DFT results

| compound | case | functional | remark | minimum O–Al bond length [angstrom] | O-Al bond length (max) [angstrom] | H···A distance as acceptor A in O–H···A [angstrom] |
|---|---|---|---|---|---|---|
| amorphous Al2O3 with 7.2 OH per nm² | surface O atom (bonded to 3 Al; accepting an H bond from O; 2.9 Å below the adsorbate-free surface's top heavy atom) beside intact adsorbed Si2Cl6, coverage 0.90 per nm² | r²SCAN+rVV10 | one small patch, and a learned potential made the glass; the surface is metastable, as it has a lower form; a bond of the surface opens | 1.78 | 1.90 | 1.63 |